Q: What does CHGNet 0.3.0 (machine-learned potential) give for LiSrP in P-6m2 (+2.4% biaxial strain in the (11-20) plane, other dimensions held)?
A: The E_strain is 7.061 meV/atom and the mean in-plane stress σ∥ (positive = tensile) is 1.998 GPa.

Task: estimate the mBEEF result for zinc-blende Si0.5Ge0.5 in No. 216 (+0.75% uniaxial strain along [110]).
Answer: E_strain 0.401 meV/atom and uniaxial tensile stress (negative in compression) 0.952 GPa

Q: What does BLYP give for rhombohedral barium orthovanadate in No. 166 (-1% biaxial strain in the (0001) plane)?
A: The E_strain is 1.387 meV/atom and the mean in-plane stress σ∥ (positive = tensile) is -1.079 GPa.

Task: estimate the MACE-MPA-0 (machine-learned potential) result for tetragonal ordered CuIn0.5Ga0.5Te2 in No. 82 (+0.75% biaxial strain in the (110) plane).
Answer: E_strain 0.896 meV/atom and mean in-plane stress σ∥ (positive = tensile) 0.638 GPa

Q: What does DFT-PBEsol give for orthorhombic silicon carbide in No. 24 (-1% biaxial strain in the (001) plane)?
A: The E_strain is 2.067 meV/atom and the mean in-plane stress σ∥ (positive = tensile) is -3.020 GPa.

Task: estimate the r2SCAN+D3(BJ) result for monoclinic ZnN6 in No. 14 (+1.5% uniaxial strain along [010], other dimensions held).
Answer: E_strain 0.291 meV/atom and uniaxial tensile stress (negative in compression) 0.455 GPa

Q: What does DFT-PBEsol give for Si2N2O in Cmc21 (+1.12% shear strain between [001] and [100])?
A: The E_strain is 0.278 meV/atom and the shearing stress is 0.644 GPa.

Task: estimate the DFT-PBEsol result for Ga4AlPAs4 in R3m (-2.25% biaxial strain in the (0001) plane).
Answer: E_strain 12.20 meV/atom and mean in-plane stress σ∥ (positive = tensile) -4.056 GPa

Task: estimate the r2SCAN+rVV10 result for trigonal ordered Hf0.2Zr0.8Se2 in No. 164 (+3% uniaxial strain along [11-20], other dimensions held).
Answer: E_strain 8.137 meV/atom and uniaxial tensile stress (negative in compression) 3.311 GPa

Q: What does r2SCAN+D3(BJ) give for InSiTe3 in P-31m (+0.8% biaxial strain in the (0001) plane)?
A: The E_strain is 1.294 meV/atom and the mean in-plane stress σ∥ (positive = tensile) is 0.804 GPa.

Q: What does PET-OMat-S+D3(BJ) (machine-learned potential) give for tetragonal ordered MgSe0.25Te0.75 in No. 121 (-1.6% biaxial strain in the (001) plane)?
A: The E_strain is 1.769 meV/atom and the mean in-plane stress σ∥ (positive = tensile) is -0.605 GPa.

Q: What does TM give for tetragonal ordered AlSb0.5As0.5 in No. 123 (+2.4% uniaxial strain along [110]) (remark: doubtful)?
A: The E_strain is 4.706 meV/atom.